First-principles data

| compound | symmetry | case | functional | remark | result |
|---|---|---|---|---|---|
| dissociation of adsorbed MoBr2 into adsorbed MoBr and Br on O-covered, Si-terminated tetragonal MoSi2(112) (12.1 O nm⁻²) | - | surface cell area 1.24 nm² | harmonic transition-state theory on optB88-vdW//rev-vdW-DF2 | the same calculation in rev-vdW-DF2 missed its lab check on clean surfaces' barriers; the surface itself rearranges; a bond is so stretched that an adsorbate may be little more than its pieces; the layer has a lower arrangement that the search missed; the saddle has no imaginary mode on a rigid slab; may include a further rebuilding of the surface | log10 k_fwd (s⁻¹) at 200 °C 4.0; log10 k_fwd (s⁻¹) at 300 °C 5.5; log10 k_fwd (s⁻¹) at 400 °C 6.5 |
| the aqueous cleavage of the Ge-Si bond of GeH2(SiH3)-SiH3 (a cluster model of SiGe) by OH⁻ with N(CH3)4⁺ | - | 3 further explicit waters, etchant at 1 mol/L, its parts already together, direct path with no adduct | r2SCAN-D4/SMD//B3LYP-D4 | this method missed its lab check; ωB97M-V's barriers for Ge and SiGe are far above those from measured etch rates | Δ‡G at 25 °C (greatest increase from the reactants or any preceding local minimum) 117.7 kJ mol⁻¹; log10 of the Eyring rate constant per bond (s⁻¹) at 25 °C and 1 M preassociated etchant -7.8 |
| Cu | Fm-3m | inclusion of four hexagonally stacked layers on (111), both faces together | RPBE on r2SCAN geometries | not checked against measurements | planar fault energy 82.6 mJ/m² |
| clean tungsten (110) surface | - | tetrakis(ethylmethylamido)hafnium adsorbed on a full inhibitor layer of acetic acid (bound by AcOH → C2H3O2* + ½ H2; 7.4 per nm²), less one molecule per cell,, 1.48 nm² supercell | rev-vdW-DF2//r2SCAN+rVV10 | not checked against measurements | ΔE_ads for the molecularly adsorbed state (negative = stable) -0.49 eV |
| a-Si3N4 with 4.3 NH2/nm² and 4.3 NH/nm² | - | etch step (*N)2SiF2 + HCl(g) → (*N)SiClF2 + *NH (HCl breaking the Si-N back bond; once the site has reacted with 1 HF; the site also has a dative bond to *NH), at the Si that starts bonded to F at 1.64, F at 1.68, N at 1.86, N at 1.96 and N at 1.97 Å, whose 1.86 Å bond breaks, 1.16 nm² cell | r2SCAN+rVV10 | its edge-sharing tetrahedra may be unusually reactive; one patch of a glass that a learned potential made; one site of one small amorphous model; other bonds change too; the surface is metastable, as it has a lower form | length of the newly formed Si–Cl bond in the product 2.03 Å; length of the newly formed N–H bond in the product 1.02 Å |
| reaction Co(iPr-dad)* → Co* + iPr-dad* on Co/Si-terminated CoSi(100) | - | iPr-dad: 1,4-diisopropyl-1,4-diazabutadiene | harmonic transition-state theory on RPBE//rev-vdW-DF2 | the barrier may be too low, as DFT didn't follow the whole path; a much lower path may exist | log10 k_fwd (s⁻¹) at 200 °C -5.2; log10 k_fwd (s⁻¹) at 300 °C -2.0; log10 k_fwd (s⁻¹) at 400 °C 0.3; log10 of the site-normalized backward rate constant in s⁻¹ at unit coverages, 300 °C 4.2 |
| clean 2×1-reconstructed Ge(001) surface | - | band of the Si-H stretch of SiH3 bonded to Si (the higher in wavenumber of 2 such; one mode per cell) at the reacting site after the step Si2H6(g) → Si2H5* + H* (at neighbouring atoms of two dimers in one row (bare Ge and bare Ge)), cell area 2.6 nm² | rev-vdW-DF2 | the product may have lower forms | mean internuclear distance r of the bonds taking part in the stretch 1.498 Å |
| gas-phase reaction MoO2Br2 + SiH3NHSiH3 → MoO(N(SiH3)2)(OH)Br2 | - | second reactant: a molecular model of an imide bridge; surface modeled: silicon nitride | transition-state theory with Eckart tunneling on PBE0-D3(BJ)//ωB97X-D3(BJ) | not checked against measurements | base-10 logarithm of the limiting high-pressure rate constant k∞ in cm³ molecule⁻¹ s⁻¹ at 100 °C -27.9; base-10 logarithm of the limiting high-pressure rate constant k∞ in cm³ molecule⁻¹ s⁻¹ at 200 °C -25.4; base-10 logarithm of the limiting high-pressure rate constant k∞ in cm³ molecule⁻¹ s⁻¹ at 300 °C -23.8; base-10 logarithm of the limiting high-pressure rate constant k∞ in cm³ molecule⁻¹ s⁻¹ at 400 °C -22.5 |